Calculated properties

1. amorphous 4:1:1 indium-gallium-zinc oxide, Zn atom (bonded to 4 O; 3.74 Å from the defect) at an O vacancy holding two H (charge +2; as one H on metal and a hydroxyl; the missing O was bonded to 3 In and 1 Ga; nearest metals In at 2.2 Å, In at 2.2 Å, In at 2.3 Å, Ga at 2.4 Å and In at 3.1 Å): r2SCAN (remark: not checked against measurements; a learned potential made the glass; without the cell's charged background, about 0.2 eV higher per unit of positive charge; with the core hole its sign may differ) initial-state Zn 1s binding-energy shift (relative to its element's mean in the defect-free film) 0.29 eV, initial-state Zn 1s binding-energy shift (relative to the same atom without the defect) 0.12 eV
2. amorphous 1:1:2 indium-gallium-zinc oxide, Zn atom (bonded to 4 O; 3.98 Å from the defect) at an O vacancy holding one H (charge +1; as H on metal; the missing O was bonded to 1 In, 1 Ga and 2 Zn; nearest metals Zn at 2.0 Å, Zn at 2.0 Å, In at 2.2 Å, Ga at 2.5 Å and Zn at 3.4 Å): r2SCAN (remark: not checked against measurements; a learned potential made the glass; without the cell's charged background, about 0.2 eV higher per unit of positive charge; with the core hole its sign may differ) initial-state Zn 1s binding-energy shift (relative to its element's mean in the defect-free film) -0.04 eV, initial-state Zn 1s binding-energy shift (relative to the same atom without the defect) 0.04 eV
3. amorphous In-Ga-Zn oxide (In:Ga:Zn = 1:1:4), Zn atom (neighbours O at 1.93, 1.94 and 2.12 Å; H at 1.64 Å; nearest metal Zn at 2.90 Å; 1.64 Å from the defect) at an O vacancy holding one H (charge +1; as H on metal; the missing O was bonded to 4 Zn; nearest metals Zn at 2.1 Å, Zn at 2.3 Å, Zn at 2.4 Å, Zn at 2.6 Å and Zn at 3.3 Å): r2SCAN (remark: not checked against measurements; a learned potential made the glass; includes a lasting rearrangement of the glass; without the cell's charged background, about 0.2 eV higher per unit of positive charge; with the core hole its sign may differ) initial-state Zn 1s binding-energy shift (relative to its element's mean in the defect-free film) 0.69 eV, initial-state Zn 1s binding-energy shift (relative to the same atom without the defect) 0.70 eV
4. amorphous 2:1:1 indium-gallium-zinc oxide, Zn atom (neighbours O at 1.89, 1.96, 1.97 and 2.04 Å; nearest metal In at 3.05 Å), quenched, defect-free, sample ID 7: r2SCAN (remark: not checked against measurements; a learned potential made the glass) initial-state Zn 1s binding-energy shift (relative to its element's mean in the defect-free film) -0.38 eV
5. amorphous InGaZnO4 (cooled at 270 K/ps), Zn atom (bonded to 4 O; 3.30 Å from the defect) at an O vacancy holding one H (charge +1; as H on metal; the missing O was bonded to 2 In and 1 Ga; nearest metals Ga at 1.9 Å, In at 2.3 Å, In at 2.6 Å, Zn at 2.8 Å and In at 3.1 Å): r2SCAN (remark: not checked against measurements; a learned potential made the glass; without the cell's charged background, about 0.2 eV higher per unit of positive charge; with the core hole its sign may differ) initial-state Zn 1s binding-energy shift (relative to its element's mean in the defect-free film) 0.70 eV, initial-state Zn 1s binding-energy shift (relative to the same atom without the defect) 0.07 eV
6. amorphous gallium-zinc oxide (1:2 Ga:Zn), Zn atom (bonded to 4 O; 3.54 Å from the defect) at an O vacancy (charge 0; the missing O was bonded to 2 Ga and 1 Zn; nearest metals Ga at 1.6 Å, Ga at 1.6 Å, Zn at 2.9 Å, Zn at 3.4 Å and Zn at 3.4 Å): r2SCAN (remark: not checked against measurements; a learned potential made the glass; includes a lasting rearrangement of the glass; with the core hole its sign may differ) initial-state Zn 1s binding-energy shift (relative to its element's mean in the defect-free film) 0.55 eV, initial-state Zn 1s binding-energy shift (relative to the same atom without the defect) -0.14 eV
7. amorphous In-Zn oxide (In:Zn = 1:5), Zn atom (with a share of the trapped electrons; neighbours O at 1.97, 1.98 and 2.00 Å; nearest metal In at 2.80 Å; 4.17 Å from the defect) at interstitial H (charge -1; as a hydroxyl; nearest metals Zn at 2.4 Å, Zn at 2.4 Å, Zn at 2.6 Å, Zn at 2.8 Å and Zn at 2.9 Å): r2SCAN (remark: not checked against measurements; a learned potential made the glass; it may ionize in a larger cell; metals trap two of the electrons, and in HSE06 such forms are almost never as stable as charge +1; includes a lasting rearrangement of the glass; without the cell's charged background, about 0.2 eV higher per unit of positive charge; with the core hole its sign may differ) initial-state Zn 1s binding-energy shift (relative to its element's mean in the defect-free film) 0.54 eV, initial-state Zn 1s binding-energy shift (relative to the same atom without the defect) 0.29 eV
8. amorphous 4:2:3 indium-gallium-zinc oxide, Zn atom (bonded to 4 O; 3.76 Å from the defect) at an O vacancy holding one H (charge +1; as H on metal; the missing O was bonded to 3 In and 1 Zn; nearest metals In at 1.9 Å, Zn at 2.0 Å, In at 2.5 Å, In at 3.1 Å and Zn at 3.5 Å): r2SCAN (remark: not checked against measurements; a learned potential made the glass; without the cell's charged background, about 0.2 eV higher per unit of positive charge; with the core hole its sign may differ) initial-state Zn 1s binding-energy shift (relative to its element's mean in the defect-free film) -0.42 eV, initial-state Zn 1s binding-energy shift (relative to the same atom without the defect) -0.36 eV
9. amorphous In-Zn oxide (In:Zn = 1:3), Zn atom (bonded to 4 O and 1 H; to 5 O without the defect; 1.73 Å from the defect) at an O vacancy holding two H (charge +2; as one H on metal and a hydroxyl; the missing O was bonded to 2 In and 2 Zn; nearest metals Zn at 1.8 Å, Zn at 2.3 Å, In at 2.5 Å, In at 2.6 Å and Zn at 2.8 Å): r2SCAN (remark: not checked against measurements; a learned potential made the glass; without the cell's charged background, about 0.2 eV higher per unit of positive charge; with the core hole its sign may differ) initial-state Zn 1s binding-energy shift (relative to its element's mean in the defect-free film) 0.75 eV, initial-state Zn 1s binding-energy shift (relative to the same atom without the defect) 0.55 eV
10. amorphous gallium-zinc oxide (2:1 Ga:Zn), Zn atom (bonded to 4 O; 3.88 Å from the defect) at interstitial H (charge +1; as a hydroxyl; nearest metals Ga at 2.4 Å, Ga at 2.5 Å, Zn at 2.8 Å, Zn at 2.9 Å and Zn at 3.3 Å): r2SCAN (remark: not checked against measurements; a learned potential made the glass; includes a lasting rearrangement of the glass; without the cell's charged background, about 0.2 eV higher per unit of positive charge; with the core hole its sign may differ) initial-state Zn 1s binding-energy shift (relative to its element's mean in the defect-free film) 0.25 eV, initial-state Zn 1s binding-energy shift (relative to the same atom without the defect) 0.32 eV
11. amorphous 5:1:3 indium-gallium-zinc oxide, Zn atom (bonded to 5 O; to 4 O without the defect; 1.55 Å from the defect) at an O vacancy holding one H (charge +1; as H on metal; the missing O was bonded to 3 In and 1 Zn; nearest metals Zn at 1.6 Å, In at 2.1 Å, In at 2.6 Å, Zn at 3.0 Å and In at 3.0 Å): r2SCAN (remark: not checked against measurements; a learned potential made the glass; without the cell's charged background, about 0.2 eV higher per unit of positive charge; with the core hole its sign may differ) initial-state Zn 1s binding-energy shift (relative to its element's mean in the defect-free film) -0.32 eV, initial-state Zn 1s binding-energy shift (relative to the same atom without the defect) -0.19 eV
12. amorphous 5:1:6 indium-gallium-zinc oxide, Zn atom (bonded to 4 O; to 5 O without the defect; 2.26 Å from the defect) at interstitial H (charge +1; as a hydroxyl; nearest metals Zn at 2.3 Å, Zn at 2.5 Å, In at 2.5 Å, In at 2.7 Å and In at 2.9 Å): r2SCAN (remark: not checked against measurements; a learned potential made the glass; without the cell's charged background, about 0.2 eV higher per unit of positive charge; with the core hole its sign may differ) initial-state Zn 1s binding-energy shift (relative to its element's mean in the defect-free film) 0.13 eV, initial-state Zn 1s binding-energy shift (relative to the same atom without the defect) 0.31 eV
13. amorphous 2:3:1 indium-gallium-zinc oxide, Zn atom (bonded to 4 O; 3.27 Å from the defect) at an O vacancy holding two H (charge +2; as one H on metal and a hydroxyl; the missing O was bonded to 1 In and 2 Ga; nearest metals Ga at 2.0 Å, In at 2.0 Å, Ga at 2.5 Å, Zn at 3.5 Å and Ga at 3.5 Å): r2SCAN (remark: not checked against measurements; a learned potential made the glass; without the cell's charged background, about 0.2 eV higher per unit of positive charge; with the core hole its sign may differ) initial-state Zn 1s binding-energy shift (relative to its element's mean in the defect-free film) 0.22 eV, initial-state Zn 1s binding-energy shift (relative to the same atom without the defect) -0.06 eV
14. amorphous 2:1:2 indium-gallium-zinc oxide, Zn atom (bonded to 4 O; 2.89 Å from the defect) at interstitial H (charge +1; as a hydroxyl; nearest metals Zn at 2.5 Å, Zn at 2.6 Å, In at 2.8 Å, Zn at 2.9 Å and Zn at 3.0 Å): r2SCAN (remark: not checked against measurements; a learned potential made the glass; without the cell's charged background, about 0.2 eV higher per unit of positive charge; with the core hole its sign may differ) initial-state Zn 1s binding-energy shift (relative to its element's mean in the defect-free film) 0.07 eV, initial-state Zn 1s binding-energy shift (relative to the same atom without the defect) 0.07 eV
15. amorphous 1:2:1 indium-gallium-zinc oxide, Zn atom (bonded to 5 O; 3.71 Å from the defect) at interstitial H (charge -1; as a hydroxyl; nearest metals In at 2.5 Å, In at 2.6 Å, In at 2.6 Å, Ga at 2.9 Å and In at 3.0 Å): r2SCAN (remark: not checked against measurements; a learned potential made the glass; it may ionize in a larger cell; metals trap two of the electrons, and in HSE06 such forms are almost never as stable as charge +1; includes a lasting rearrangement of the glass; without the cell's charged background, about 0.2 eV higher per unit of positive charge; with the core hole its sign may differ) initial-state Zn 1s binding-energy shift (relative to its element's mean in the defect-free film) -0.42 eV, initial-state Zn 1s binding-energy shift (relative to the same atom without the defect) -0.07 eV
16. amorphous 1:3:6 indium-gallium-zinc oxide, Zn atom (with a share of the trapped electrons; neighbours O at 1.94, 1.94 and 2.37 Å; nearest metal Ga at 2.36 Å; 1.82 Å from the defect) at an O vacancy holding one H (charge -1; as H on metal; the missing O was bonded to 2 Ga and 2 Zn; nearest metals Ga at 1.3 Å, Zn at 1.8 Å, Zn at 2.0 Å, Zn at 3.1 Å and Ga at 3.6 Å): r2SCAN (remark: not checked against measurements; a learned potential made the glass; metals trap two of the electrons, and in HSE06 such forms are almost never as stable as charge +1; includes a lasting rearrangement of the glass; without the cell's charged background, about 0.2 eV higher per unit of positive charge; with the core hole its sign may differ) initial-state Zn 1s binding-energy shift (relative to its element's mean in the defect-free film) 0.92 eV, initial-state Zn 1s binding-energy shift (relative to the same atom without the defect) 0.56 eV
17. amorphous indium-zinc oxide (1:1 In:Zn), Zn atom (bonded to 4 O; 3.86 Å from the defect) at an O vacancy (charge 0; the missing O was bonded to 2 In and 1 Zn; nearest metals Zn at 1.7 Å, In at 1.7 Å, In at 2.1 Å, In at 3.2 Å and In at 3.4 Å): r2SCAN (remark: not checked against measurements; a learned potential made the glass; with the core hole its sign may differ) initial-state Zn 1s binding-energy shift (relative to its element's mean in the defect-free film) -0.04 eV, initial-state Zn 1s binding-energy shift (relative to the same atom without the defect) 0.07 eV
18. amorphous gallium-zinc oxide (1:1 Ga:Zn), Zn atom (bonded to 4 O; 3.50 Å from the defect) at interstitial H (charge -1; as a hydroxyl; nearest metals Zn at 2.5 Å, Ga at 2.6 Å, Zn at 2.6 Å, Zn at 2.6 Å and Zn at 2.6 Å): r2SCAN (remark: not checked against measurements; a learned potential made the glass; it may ionize in a larger cell; metals trap two of the electrons, and in HSE06 such forms are almost never as stable as charge +1; includes a lasting rearrangement of the glass; without the cell's charged background, about 0.2 eV higher per unit of positive charge; with the core hole its sign may differ) initial-state Zn 1s binding-energy shift (relative to its element's mean in the defect-free film) 0.37 eV, initial-state Zn 1s binding-energy shift (relative to the same atom without the defect) 0.09 eV
19. amorphous gallium-zinc oxide (5:1 Ga:Zn), Zn atom (bonded to 4 O; 2.64 Å from the defect) at interstitial H (charge +1; as a hydroxyl; nearest metals Ga at 2.5 Å, Ga at 2.5 Å, Zn at 2.6 Å, Zn at 2.9 Å and Ga at 3.1 Å): r2SCAN (remark: not checked against measurements; a learned potential made the glass; without the cell's charged background, about 0.2 eV higher per unit of positive charge; with the core hole its sign may differ) initial-state Zn 1s binding-energy shift (relative to its element's mean in the defect-free film) 0.19 eV, initial-state Zn 1s binding-energy shift (relative to the same atom without the defect) 0.22 eV
20. amorphous 3:1:1 indium-gallium-zinc oxide, Zn atom (bonded to 4 O; 3.37 Å from the defect) at an O vacancy holding one H (charge -1; as H on metal; the missing O was bonded to 3 In; nearest metals In at 1.8 Å, In at 1.9 Å, In at 2.1 Å, Ga at 3.5 Å and In at 3.7 Å): r2SCAN (remark: not checked against measurements; a learned potential made the glass; it may ionize in a larger cell; metals trap two of the electrons, and in HSE06 such forms are almost never as stable as charge +1; without the cell's charged background, about 0.2 eV higher per unit of positive charge; with the core hole its sign may differ) initial-state Zn 1s binding-energy shift (relative to its element's mean in the defect-free film) 0.26 eV, initial-state Zn 1s binding-energy shift (relative to the same atom without the defect) -0.04 eV
21. amorphous 1:3:2 indium-gallium-zinc oxide, Zn atom (bonded to 4 O; to 5 O without the defect; 2.67 Å from the defect) at an O vacancy holding two H (charge 0; as two H on metals; the missing O was bonded to 2 In, 1 Ga and 1 Zn; nearest metals In at 1.6 Å, Ga at 1.8 Å, Zn at 2.7 Å, In at 3.3 Å and Ga at 3.8 Å): r2SCAN (remark: not checked against measurements; a learned potential made the glass; the structure isn't a minimum in HSE06; includes a lasting rearrangement of the glass; with the core hole its sign may differ) initial-state Zn 1s binding-energy shift (relative to its element's mean in the defect-free film) 0.25 eV, initial-state Zn 1s binding-energy shift (relative to the same atom without the defect) 0.28 eV
22. amorphous 3:1:2 indium-gallium-zinc oxide, Zn atom (bonded to 4 O; 3.46 Å from the defect) at an O vacancy holding one H (charge +1; as H on metal; the missing O was bonded to 2 In and 2 Zn; nearest metals Zn at 1.9 Å, In at 2.1 Å, In at 2.9 Å, Zn at 3.1 Å and Ga at 3.1 Å): r2SCAN (remark: not checked against measurements; a learned potential made the glass; without the cell's charged background, about 0.2 eV higher per unit of positive charge; with the core hole its sign may differ) initial-state Zn 1s binding-energy shift (relative to its element's mean in the defect-free film) -0.66 eV, initial-state Zn 1s binding-energy shift (relative to the same atom without the defect) -0.03 eV
23. amorphous gallium-zinc oxide (1:5 Ga:Zn), Zn atom (bonded to 4 O; to 3 O without the defect; 3.25 Å from the defect) at an O vacancy (charge +2; the missing O was bonded to 4 Zn; nearest metals Zn at 1.9 Å, Zn at 2.4 Å, Zn at 2.7 Å, Zn at 2.8 Å and Ga at 3.1 Å): r2SCAN (remark: not checked against measurements; a learned potential made the glass; includes a lasting rearrangement of the glass; without the cell's charged background, about 0.2 eV higher per unit of positive charge; with the core hole its sign may differ) initial-state Zn 1s binding-energy shift (relative to its element's mean in the defect-free film) 0.44 eV, initial-state Zn 1s binding-energy shift (relative to the same atom without the defect) -0.58 eV
24. amorphous 2:2:1 indium-gallium-zinc oxide, Zn atom (bonded to 5 O; 2.30 Å from the defect) at interstitial H (charge -1; as a hydroxyl; nearest metals Zn at 2.3 Å, Zn at 2.4 Å, Ga at 2.7 Å, Zn at 2.7 Å and Ga at 2.7 Å): r2SCAN (remark: not checked against measurements; a learned potential made the glass; the structure isn't a minimum in HSE06; metals trap two of the electrons, and in HSE06 such forms are almost never as stable as charge +1; without the cell's charged background, about 0.2 eV higher per unit of positive charge; with the core hole its sign may differ) initial-state Zn 1s binding-energy shift (relative to its element's mean in the defect-free film) -0.01 eV, initial-state Zn 1s binding-energy shift (relative to the same atom without the defect) 0.07 eV